antipolar orthorhombic (Pbca) HfO2 with Sn on 6.25% of the cation sites, clamped to the polar phase's (001) plane at -2% biaxial strain, in its own lowest orientation, one quasi-random Hf30Sn2O64 cell by HSE06 on r2SCAN+rVV10 geometries (remark: not checked against measurements) → highest filled level relative to the polar Pca21 film's (aligned at the anions) -0.15 eV, lowest empty level relative to the polar Pca21 film's (aligned at the anions) -0.24 eV
SiH₂I₂ adsorbed on CsCl-type RuSi(110), Ru/Si termination, I precoverage 5.1 nm⁻², 0.97 nm² cell by r2SCAN+rVV10//rev-vdW-DF2 (remark: the same calculation in rev-vdW-DF2 missed its lab check on clean surfaces) → adsorption energy (negative if bound) -0.58 eV
cubic boron nitride, Al in an interstitial position (Alᵢ), charge +1, no free-carrier scattering, 1e20 defects/cm³ by HSE06 (partly with r2SCAN force constants) + T-matrix and Boltzmann transport (remark: the same calculation in r2SCAN missed its lab check on dopants that give free carriers; the defect's scattering is probably a little low; from a small supercell, whose images affect the defect strongly) → lattice thermal conductivity at 300 K (with only the defect's force-constant change, as if it had no mass) 260 W/(m K)
*COOH → *CO₂ + *H on NiAl(100) (Al-terminated) by r2SCAN+rVV10//rev-vdW-DF2 (remark: not checked against measurements) → reaction energy (each species adsorbed separately) -1.13 eV
clean β-Si₃N₄(0001) surface, N atom (in C6H14NSi; bonded to 2 C and Si) of reacted SiH3(NiPr2) (split into C6H14NSi (on N and Si), H (on Si) and 2 × H (on N)), coverage 0.67 per nm² by r2SCAN ΔSCF on r2SCAN+rVV10 geometries (remark: not checked against measurements; the surface is metastable, as it has a lower form; other products may be lower) → core-level N 1s binding-energy shift (relative to N bonded to 2 C and Si in gaseous SiH3(NiPr2)) -0.21 eV, initial-state part of the N 1s shift (relative to N bonded to 2 C and Si in gaseous SiH3(NiPr2)) 0.95 eV, final-state (screening) part of the N 1s shift (relative to N bonded to 2 C and Si in gaseous SiH3(NiPr2)) -1.16 eV
zircon-type hafnium orthosilicate, P–Al defect pair (P_{Si}–Al_{Si}), charge -1, spin 1/2, about C1 symmetry, nucleus: Si with 4 O at 1.62 to 1.63 Å, 5.5 Å from the atom with the most spin by HSE06 hybrid DFT (remark: this charge is never the stable one) → net spin on the atom (in its Voronoi cell) 0.001 electrons
gaseous AlH3(PMe3), name: trihydrido(trimethylphosphine)aluminium by binary-encounter-Bethe (BEB) theory on G0W0 levels//ωB97X-D3(BJ) (remark: not checked against measurements) → total electron-impact ionization cross section at 10 eV 0.00116 Å², total electron-impact ionization cross section at 12 eV 1.19 Å², total electron-impact ionization cross section at 15 eV 3.28 Å², total electron-impact ionization cross section at 20 eV 7.68 Å², total electron-impact ionization cross section at 30 eV 13.5 Å², total electron-impact ionization cross section at 50 eV 17.4 Å²
rearranged bare monoclinic ZrO₂(001) after replacement of 5.6 O/nm² with 2 Cl each, reaction O(surface) + Cl2(g) → 2 Cl(surface) + 1/2 O2(g), 1.07 nm² cell by RPBE//r2SCAN+rVV10 (remark: not checked against measurements; a rebuilt layer, which a real surface needn't reach) → mean reaction energy (from zero up to this coverage) -0.14 eV